Compound	Space group	Method	Largest local spin magnetic moment μ_spin [μ_B]
LiVP3O10H	C2	PBE	1.816